Simulation summary

Formula	Space group	System	Theory	Remark	Result
GaAu2Mg	P4/mmm, #123	-	DFT (PBEsol)	-	ρ_calc 12.07 g/cc; mean NN distance 2.808 Å; unit-cell edge length a 4.336 Å; lattice parameter c 3.570 Å; mean distance between the gold site and the 12 closest atoms 2.894 Å
VInO4-III	-	uniaxial strain ∥ [100]: +1.6%, transverse dimensions constant	TASK	-	theoretical minimum direct band gap 4.010 eV
FeYSr2O6	Fm-3m, #225	-	hybrid DFT (HSE06)	not the ground state	ρ_calc 5.368 g/cc; mean NN distance 2.069 Å; unit-cell edge length a 8.014 Å; mean distance between the yttrium site and the 6 closest atoms 2.173 Å
Co2Sc3Mg	P4/mmm, #123	-	DFT (r2SCAN)	doubtful	average DOS within approximately ±0.2 eV of the Fermi level 0.380 states/eV per atom; spin polarization near the Fermi level 75.39 %
Al2MoNb3C2	P3m1, #156	-	DFT (PBEsol)	-	lowest optical phonon frequency at Γ (imaginary shown as negative) 84.04 cm⁻¹; phonon resistivity ρ_ph perpendicular to c at T = 300 K 13.26 μΩ-cm; electron-phonon coupling strength λ 0.330; electron MFP at 300 K 8.283 nm
Pt2Ta	Cmcm, #63	-1.5% [100] uniaxial strain	DFT (PBEsol)	-	largest Pt–ligand distance in the first coordination shell 3.129 Å; strain averaged over the two transverse directions 0.452 %
CuRuP	F-43m, #216	-	DFT (r2SCAN)	-	bulk modulus 204 GPa
MoInO4F	C2/m, #12	under an applied pressure of 6 GPa	PET-OMAD-S (machine-learned potential)	-	V/N 13.9 Å^3/atom
ScLa5O9	Cm, #8	-	hybrid DFT (HSE06)	doubtful: the cell and its end members may not have kept one structure	mixing energy relative to Sc2O3 and La2O3 in the C2/m structure 34.71 meV per atom
CdZn2S2Se	I-4m2	at 2 GPa	DFT (r2SCAN)	-	V/N 21.9 Å^3/atom
Ag2PtNiO4	P2/m, #10	-1.5% [010] uniaxial strain	PET-OMat-S (machine-learned potential)	-	E_strained − E_unstrained 1.504 meV per atom; σ (uniaxial, tension positive) -2.473 GPa
Ta4CoP	I422	-	HISS	-	V/N 15.2 Å^3/atom